Computed values

anti-CdI2-type tantalum hemicarbide, (01-12) surface plane / DFT (PBEsol) / work function: 3.79 eV
Zr9O2N4 [P-3c1], (01-14) surface / DFT (r2SCAN) / work function: 2.95 eV
orthorhombic ZrCrSi [Pnma], (0 1 3) surface plane / DFT (r2SCAN) / work function: 4.02 eV
tetragonal CaCu2Si2 [I4/mmm], (1 0 1) surface plane / DFT (r2SCAN) / work function: 2.72 eV
hexagonal Nb7Ru6B8 [P6/m], (10-10) surface plane / DFT (r2SCAN) / work function: 4.16 eV
monoclinic SrRh3Sb2 [C2/m], (1 1 -3) surface plane / DFT (r2SCAN) / work function: 3.96 eV
tetragonal La2GeS [I41/amd], (1 0 5) surface plane / DFT (r2SCAN) / work function: 2.99 eV
Nb5Ga2Sb [I4/mcm], (310) surface / DFT (r2SCAN) / work function: 4.03 eV
perovskite-type LuRh3B, (2 2 1) surface plane / r2SCAN+rVV10 / work function: 4.38 eV
monoclinic Nb2NiSi2 [C2/m], (1 1 2) surface plane, without spin polarization / DFT (r2SCAN) / work function: 4.74 eV
orthorhombic Sc12Ni5Al [Immm], (1 1 0) surface plane, without spin polarization / DFT (r2SCAN) / work function: 3.54 eV
MoAlB MAB phase, (0 1 0) surface plane / DFT (r2SCAN) / work function: 3.19 eV
rhombohedral GdPt5Sb [R-3], (0001) surface plane / DFT (r2SCAN) / work function: 3.50 eV
orthorhombic Ti6Ge5 [Ibam], (0 0 1) surface plane / DFT (PBEsol) / work function: 3.61 eV
tetragonal pentatungsten trisilicide, (3 2 1) surface plane / DFT (r2SCAN) / work function: 4.45 eV
orthorhombic La3Ni3Si7 [Amm2], (0 1 0) surface plane, without spin polarization / DFT (r2SCAN) / work function: 3.74 eV